Computed values

Formula, System, Theory, Remark, Energy change on adsorption of the intact molecule (negative if bound) [eV]
"methylated amorphous SiO2 (a model of SiOCH), with 2.8 Si-CH3 and 1.4 OH per nm²", "(ethylcyclopentadienyl)(pyrrolyl)ruthenium adsorbed on a full inhibitor layer of bis(dimethylamino)dimethylsilane (bound by SiMe2(NMe2)2 + H* → SiC4H12N* + C2H7N; 0.7 per nm²), 1.45 nm² cell", HSE06-D3(BJ)//r2SCAN+rVV10, not checked against measurements; one patch of a glass that a learned potential made; the slab may have a lower form, -0.80
"amorphous HfO2 with 6.7 OH per nm², carrying the product of O-H* + RuCp2 → O-Ru(C5H5)* + CpH", "H2 adsorbed, 1.19 nm² cell", r2SCAN+rVV10, not checked against measurements; one patch of a glass that a learned potential made; the reference surface relaxed to a lower form, -0.28